First-principles data

| crystal | symmetry | system | theory | result |
|---|---|---|---|---|
| hexagonal Na2MgSi | No. 194 | - | HSE06+D3 | magnetic moment 0.00 μB/atom |
| tetragonal SrPd2Al2 | No. 129 | (103) face | r²SCAN | surface energy 0.99 J/m2 |
| monoclinic HfNbONS2 | No. 4 | - | r²SCAN+rVV10 | volume 14.7 Å³/atom |
| hexagonal Hf2TaN3 | No. 194 | - | r²SCAN | formation energy -1.63 eV/atom |
| orthorhombic platinic oxide | No. 64 | - | rev-vdW-DF2 | magnetic moment 0.00 μB/atom |
| orthorhombic Cd3In | No. 63 | - | r²SCAN+rVV10 | volume 22.8 Å³/atom |
| DyTaN2 | P63/mmc | (10-12) surface | r²SCAN | surface energy 1.92 J/m2 |
| monoclinic KTlNd2Te4 | No. 10 | temperature: 300 | Boltzmann equation in PET-OMat, on a structure that the potential relaxed and DFT didn't | share of the lattice thermal conductivity that is tunnelling between modes at 300 K by the Boltzmann equation in a learned potential 15.52 %; share of the heat-carrying phonons' scattering that is by four-phonon collisions at 300 K by the Boltzmann equation in a learned potential 17.7 %; free path beyond which half of the heat is carried at 300 K by the Boltzmann equation in a learned potential 5.7 nm; lattice thermal conductivity along a at 300 K by the Boltzmann equation in a learned potential 0.90 W/(m K); lattice thermal conductivity along b at 300 K by the Boltzmann equation in a learned potential 0.88 W/(m K); lattice thermal conductivity along c at 300 K by the Boltzmann equation in a learned potential 0.60 W/(m K) |
| Ti6Nb2CN7 | R-3m | spin-orbit: if heavy | linear response in r²SCAN | electron-phonon coupling λ 0.97 |
| tetragonal Be3PoTe2 | No. 119 | temperature: 300 | Boltzmann equation in PET-MAD, on a structure that the potential relaxed and DFT didn't | mean lattice thermal conductivity at 300 K by the Boltzmann equation in a learned potential 37.50 W/(m K); lattice thermal conductivity in its best direction at 300 K by the Boltzmann equation in a learned potential 43.00 W/(m K); lattice thermal conductivity in its worst direction at 300 K by the Boltzmann equation in a learned potential 26.50 W/(m K); ratio of the best direction's lattice thermal conductivity to the worst's at 300 K by the Boltzmann equation in a learned potential 1.62; mean lattice thermal conductivity with one isotope of each element at 300 K by the Boltzmann equation in a learned potential 46.90 W/(m K); mean width of the phonons, as a share of their frequency, at 300 K by the Boltzmann equation in a learned potential 0.41 % |
| cubic Si19C4 | No. 218 | temperature: 900, bands: hse06, carriers: holes, doping: 19 | phonons at Γ and the response to a field (r²SCAN) | static permittivity, as AMSET was given it 10.6; polar phonon's effective energy 80 meV |
| Ta6O | P-1 | - | r²SCAN | shear modulus 87 GPa; Young's modulus 232 GPa |
| Th4CSe3 | R-3m | - | r²SCAN | magnetic moment 0.00 μB/atom |
| hexagonal Hf3W2Si3B | No. 193 | - | r²SCAN | bulk modulus 209 GPa |
| monoclinic Mo3AlGe5 | No. 5 | - | r²SCAN | bulk modulus 179 GPa |
| orthorhombic BiSbS3 | No. 62 | - | G₀W₀@r²SCAN (with r²SCAN's spin-orbit coupling added) | calculated least direct gap by G0W0 with spin-orbit coupling 1.51 eV; calculated excess of the least direct gap over the band gap by G0W0 with spin-orbit coupling 0.08 eV |